{"formula": "magnesium silicide", "sg": "P4/nmm", "xc": "r²SCAN+rVV10", "density of states within about 0.2 eV of the Fermi energy [states/eV per atom]": 0.256}
{"formula": "Mn4ZnGaC2", "sg": "P-6m2", "case": "(11-20) surface plane, d_slab = 7.1 Å", "xc": "DFT-PBEsol", "density of states within about 0.2 eV of the Fermi energy [states/eV per atom]": 0.591, "spin polarization near the Fermi level [%]": -11.75, "maximum atom-resolved spin moment [μ_B]": 2.358}
{"formula": "ScTiN", "sg": "Pnma", "case": "(100) surface plane, d_slab = 10.6 Å", "xc": "DFT-PBEsol", "remark": "doubtful: the cells may differ in a second way, such as a distortion that only some of them made, so their differences needn't come from the stated change", "density of states within about 0.2 eV of the Fermi energy [states/eV per atom]": 0.861}
{"formula": "MgPtPdAl", "sg": "F-43m", "case": "(110) surface plane, d_slab = 4.4 Å", "xc": "mBEEF", "density of states within about 0.2 eV of the Fermi energy [states/eV per atom]": 0.446}
{"formula": "CaNi4Sn2", "sg": "I4/mcm", "case": "(101) surface plane, d_slab = 13.6 Å", "xc": "r²SCAN+rVV10+SOC", "density of states within about 0.2 eV of the Fermi energy [states/eV per atom]": 0.630}
{"formula": "Ni4CuSn", "sg": "C2/m", "xc": "BEEF-vdW", "density of states within about 0.2 eV of the Fermi energy [states/eV per atom]": 0.802}
{"formula": "VRh", "sg": "Cmmm", "case": "(100) surface plane, d_slab = 8.6 Å", "xc": "DFT-PBEsol", "density of states within about 0.2 eV of the Fermi energy [states/eV per atom]": 1.204}
{"formula": "ScZrIn", "case": "(100) thin film, thickness ~8 Å, Ga replacing the outermost In atoms", "xc": "TASK", "density of states within about 0.2 eV of the Fermi energy [states/eV per atom]": 0.900}
{"formula": "Sr2Ir", "case": "(110) thin film, thickness ~8 Å, Pt replacing the outermost Ir atoms", "xc": "DFT-PBEsol", "remark": "doubtful", "density of states within about 0.2 eV of the Fermi energy [states/eV per atom]": 0.580}
{"formula": "ZrPd2In", "sg": "Fm-3m", "case": "(110) surface, 4.6 Å film", "xc": "DFT-HSE06", "density of states within about 0.2 eV of the Fermi energy [states/eV per atom]": 0.603}
{"formula": "NbRh2Zn", "sg": "I4/mmm", "case": "(100) surface plane, d_slab = 4.0 Å", "xc": "DFT-HSE06", "density of states within about 0.2 eV of the Fermi energy [states/eV per atom]": 0.703}
{"formula": "Mg4RhAu2Ag", "sg": "R-3m", "xc": "optPBE-vdW", "density of states within about 0.2 eV of the Fermi energy [states/eV per atom]": 0.330}
{"formula": "Sc5SiS5", "sg": "C2/m", "case": "(100) surface plane, d_slab = 11.0 Å", "xc": "BEEF-vdW", "density of states within about 0.2 eV of the Fermi energy [states/eV per atom]": 0.357}
{"formula": "Sn5Se5S", "sg": "C2/m", "case": "(100) surface plane, d_slab = 12.2 Å", "xc": "r²SCAN+SOC", "density of states within about 0.2 eV of the Fermi energy [states/eV per atom]": 0.497}
{"formula": "Au3Sn2Bi2", "sg": "C2/m", "case": "(110) surface plane, d_slab = 4.0 Å", "xc": "HISS", "remark": "doubtful", "density of states within about 0.2 eV of the Fermi energy [states/eV per atom]": 0.297}
{"formula": "La6Ag2Zn", "sg": "P-3m1", "case": "(11-20) surface plane, d_slab = 10.9 Å", "xc": "DFT-PBEsol", "density of states within about 0.2 eV of the Fermi energy [states/eV per atom]": 1.235}